* ZrO₂:Gd (Pca2₁, 12.5% cation-site substitution, 3.12% of O sites vacant for charge balance), coherently strained (001) film, 0% biaxial, disorder represented by one Zr₂₈Gd₄O₆₂ quasirandom cell, single ferroelectric domain, 1-axis long, 3-axis parallel to the fluorite-referenced polarization: DFT-r2SCAN (remark: not checked against measurements; a more distorted form of the stress-free polar phase is lower) elastic constant C11 322 GPa, elastic constant C22 356 GPa, elastic constant C33 371 GPa, elastic constant C23 131 GPa, elastic constant C13 112 GPa, elastic constant C12 133 GPa
* wurtzite Al₀.₆₇Sc₀.₃₃N carrying Si on the cation sublattice at 8.33% site occupancy and C on the anion sublattice at 8.33% site occupancy, 0 GPa, Al₂₈Sc₁₆Si₄C₄N₄₄ quasirandom supercell, single configuration, one polar domain: DFT-r2SCAN (remark: not checked against measurements) elastic constant C11 314 GPa, elastic constant C12 152 GPa, elastic constant C13 129 GPa, elastic constant C33 214 GPa, elastic constant C44 107 GPa
* Hf₀.₅Zr₀.₅O₂:La (Pca2₁, 6.25% cation-site substitution, 1.56% of O sites vacant for charge balance), coherently strained (001) film, +2% biaxial, disorder represented by one Hf₁₅Zr₁₅La₂O₆₃ quasirandom cell, single ferroelectric domain, 1-axis long, 3-axis parallel to the fluorite-referenced polarization: DFT (LDA) (remark: not checked against measurements) elastic constant C11 291 GPa, elastic constant C22 350 GPa, elastic constant C33 330 GPa, elastic constant C23 112 GPa, elastic constant C13 94 GPa, elastic constant C12 100 GPa
* wurtzite-type AlN with magnesium substituted on 16.7% and zirconium on 16.7% of the cation sites, (0001) film, -1% biaxial strain, one Al₃₂Mg₈Zr₈N₄₈ SQS, single-domain: DFT-r2SCAN (remark: not checked against measurements) elastic constant C11 315 GPa, elastic constant C12 145 GPa, elastic constant C13 120 GPa, elastic constant C33 259 GPa, elastic constant C44 92 GPa
* polar orthorhombic (space group No. 29) ZrO₂ co-substituted with Al (6.25% of cation sites) and Ga (6.25% of cation sites) plus compensating O-site vacancies (3.12% of O sites), zero external stress, one Zr₂₈Al₂Ga₂O₆₂ SQS supercell, one domain, index 1 for the long axis and 3 for the polar axis, pointing along P relative to fluorite: DFT-HSE06 (remark: not checked against measurements; the polar phase is strongly distorted) elastic constant C11 270 GPa, elastic constant C22 368 GPa, elastic constant C33 365 GPa, elastic constant C23 126 GPa, elastic constant C13 77 GPa, elastic constant C12 108 GPa
* wurtzite AlN with 16.7% Y on the cation sublattice, the Y atoms filling neighboring basal planes in turn, unstrained single-domain Al₄₀Y₈N₄₈ supercell: DFT-HSE06 (remark: not checked against measurements) elastic constant C11 317 GPa, elastic constant C12 121 GPa, elastic constant C13 115 GPa, elastic constant C33 307 GPa, elastic constant C44 55 GPa
* polar orthorhombic (Pca21) Hf0.25Zr0.75O2 with Ce on 3.12% of the cation sites, stress-free, one quasi-random Zr24Hf7CeO64 cell, single domain, axis 1 the long one and 3 along the polarization as counted from fluorite: DFT-PBEsol (remark: not checked against measurements) elastic constant C11 366 GPa, elastic constant C22 378 GPa, elastic constant C33 365 GPa, elastic constant C23 127 GPa, elastic constant C13 114 GPa, elastic constant C12 147 GPa
* wurtzite-type AlN with lutetium substituted on 16.7% of the cation sites, (0001) film, 0% biaxial strain, one Al₄₀Lu₈N₄₈ SQS, single-domain: DFT-r2SCAN (remark: not checked against measurements) elastic constant C11 334 GPa, elastic constant C12 139 GPa, elastic constant C13 120 GPa, elastic constant C33 291 GPa, elastic constant C44 104 GPa
* polar orthorhombic (Pca21) ZrO2 with Y on 6.25% of the cation sites and Nb on 6.25% of the cation sites, (001) film at +2% biaxial strain, one quasi-random Zr28Y2Nb2O64 cell, single domain, axis 1 the long one and 3 along the polarization as counted from fluorite: DFT-r2SCAN (remark: not checked against measurements) elastic constant C11 154 GPa, elastic constant C22 330 GPa, elastic constant C33 333 GPa, elastic constant C23 95 GPa, elastic constant C13 36 GPa, elastic constant C12 28 GPa
* wurtzite AlN with 8.33% Y on the cation sublattice, the Y atoms filling neighboring basal planes in turn, unstrained single-domain Al₄₄Y₄N₄₈ supercell: DFT-PBEsol (remark: not checked against measurements) elastic constant C11 332 GPa, elastic constant C12 130 GPa, elastic constant C13 114 GPa, elastic constant C33 306 GPa, elastic constant C44 90 GPa
* ZrO₂ (polar orthorhombic, No. 29) doped with Y and Ta on 12.5% and 12.5% of the cation sites respectively, zero external stress, one Zr₂₄Y₄Ta₄O₆₄ SQS supercell, one domain, index 1 for the long axis and 3 for the polar axis, pointing along P relative to fluorite: DFT-HSE06 (remark: not checked against measurements) elastic constant C11 290 GPa, elastic constant C22 380 GPa, elastic constant C33 371 GPa, elastic constant C23 121 GPa, elastic constant C13 79 GPa, elastic constant C12 110 GPa
* ZrO₂ (polar orthorhombic, No. 29) doped with In and Ta on 3.12% and 3.12% of the cation sites respectively, zero external stress, one Zr₃₀InTaO₆₄ SQS supercell, one domain, index 1 for the long axis and 3 for the polar axis, pointing along P relative to fluorite: DFT-HSE06 (remark: not checked against measurements) elastic constant C11 336 GPa, elastic constant C22 399 GPa, elastic constant C33 392 GPa, elastic constant C23 129 GPa, elastic constant C13 95 GPa, elastic constant C12 129 GPa